PBE0-D3(BJ) run on the gas-phase reaction SbCl2(NH2) → SbCl2 + NH2 finished: Sb-N bond length to the leaving ligand in the reactant = 1.997 Å, total bond order to the leaving ligand (Wiberg-Mayer analysis) = 0.94, relaxed force constant of the dissociating bond = 276 N/m, Q_Bader(L), L = leaving ligand, reactant geometry = -0.48 e, electronic dissociation energy to unrelaxed fragments = 292 kJ/mol
PBE0-D3(BJ) run on gas-phase reaction Sb(NiPr2)3 → Sb(NiPr2)2 + NiPr2 finished: Sb-N bond length to the leaving ligand in the reactant = 2.041 Å, total bond order to the leaving ligand (Wiberg-Mayer analysis) = 0.81, relaxed force constant of the dissociating bond = 255 N/m, Q_Bader(L), L = leaving ligand, reactant geometry = -0.54 e, electronic dissociation energy to unrelaxed fragments = 260 kJ/mol
PBE0-D3(BJ) run on the gas-phase reaction SbH2(NEtMe) → SbH2 + NEtMe finished: Sb-N bond length to the leaving ligand in the reactant = 2.030 Å, total bond order to the leaving ligand (Wiberg-Mayer analysis) = 0.88, relaxed force constant of the dissociating bond = 253 N/m, Q_Bader(L), L = leaving ligand, reactant geometry = -0.50 e, electronic dissociation energy to unrelaxed fragments = 216 kJ/mol
PBE0-D3(BJ) run on the gas-phase reaction SbH2(NHMe) → SbH2 + NHMe finished: Sb-N bond length to the leaving ligand in the reactant = 2.027 Å, total bond order to the leaving ligand (Wiberg-Mayer analysis) = 0.90, relaxed force constant of the dissociating bond = 255 N/m, Q_Bader(L), L = leaving ligand, reactant geometry = -0.50 e, electronic dissociation energy to unrelaxed fragments = 240 kJ/mol
PBE0-D3(BJ) run on the gas-phase reaction SbCl2(NMe2) → SbCl2 + NMe2 finished: Sb-N bond length to the leaving ligand in the reactant = 1.989 Å, total bond order to the leaving ligand (Wiberg-Mayer analysis) = 0.93, relaxed force constant of the dissociating bond = 278 N/m, Q_Bader(L), L = leaving ligand, reactant geometry = -0.46 e, electronic dissociation energy to unrelaxed fragments = 241 kJ/mol